Calculated properties

gas-phase dissociative electron attachment e⁻ + GeHEt → GeH + C2H5⁻
functional: r2SCAN-D4//ωB97X-D3(BJ)
remark: not checked against measurements
reaction threshold energy from thermochemistry at 0 K: 2.76 eV

pristine Ru(0001), ordered monolayer of the alcohol C4H10O (R-OH → RO* + ½ H2, R = butyl), packing density 5.29 molecules/nm², 1 per supercell
functional: BEEF-vdW on rev-vdW-DF2 geometries
remark: this kind of calculation missed its lab check; such changes were mostly too negative
work function difference (coated minus uncoated): -2.04 eV